First-principles data

Rb-Au-Sn compound Rb2Au12Sn7 (space group P-6, #174), slab: large by r2SCAN meta-GGA (remark: −1.64 eV on another face) → energy of adsorption of HCOO (r²SCAN meta-GGA) -2.11 eV
Ba-Sr-Au-Sn compound BaSr2Au8Sn3 (space group Pnnm, #58), slab: large by r2SCAN meta-GGA (remark: −2.63 eV on another face) → energy of adsorption of HCOO (r²SCAN meta-GGA) -2.99 eV